Simulation summary

When Hf2AlN3 [#71] (at 12 gigapascals) is calculated with DFT-LDA, the density of electronic states g(E) within roughly 0.2 eV on either side of the Fermi level is 0.218 states/eV per atom. When Cu2ScGaO4 [#164] is calculated with r2SCAN meta-GGA, the VRH shear modulus G is 54.19 GPa, the Young's modulus E in the Hill approximation is 145.9 GPa, the elastic modulus C11 is 227.3 GPa, the elastic modulus C12 is 84.98 GPa and the elastic modulus C13 is 107.4 GPa. When Zr2Nb3N5 [R-3m] is calculated with r2SCAN meta-GGA (remark: doubtful), the density of electronic states g(E) within roughly 0.2 eV on either side of the Fermi level is 0.447 states/eV per atom. We ran BLYP on Ni2PdIn3 [#65] ((001) biaxial strain, ε∥ = +3%, ε⊥ = 0) and found that its calculated band gap is 0.00 eV. We ran PW91 on Cs2BaZrS4 [P-3m1] and found that its density of electronic states g(E) within roughly 0.2 eV on either side of the Fermi level is 1.037 states/eV per atom. We ran DFT (PBE) on Ni5Ga3Sn2 [#63] and found that its net spin moment is 0.00 μ_B/atom. We ran r2SCAN meta-GGA on Cs2RbInF6 [#225] and found that its cell volume per atom is 21.2 Å³ per atom. When Mg2PCl [#160] (+1.2% isotropic strain within the (0001) plane) is calculated with MACE-MPA-0 (machine-learned potential), the strain energy Es is 2.120 meV per atom and the average of the two in-plane principal stresses (tension taken as positive) is 1.104 GPa. When CuO2 [Fd-3m] is calculated with DFT-LDA (remark: doubtful: it includes the strain energy of another functional's geometry), the ΔEf is -0.19 eV per atom. When Ti5SnAs6 [#12] is calculated with DFT (PBE), the density is 5.978 g/cm3, the mean nearest-neighbour distance is 2.606 angstrom, the unit-cell parameter a is 19.42 angstrom, the b is 3.686 angstrom, the cell length c is 6.667 angstrom and the β angle of the conventional unit cell is 109.9 deg. When MnCoAs6P2 [#163] is calculated with DFT (PBE), the unit-cell parameter a is 6.513 angstrom and the cell length c is 9.035 angstrom. We ran MACE-MPA-0 (machine-learned potential) on BaAl2SnO6 [P4/mmm] and found that its elastic modulus C44 is 28.53 GPa and its Hill-averaged Poisson ratio is 0.395.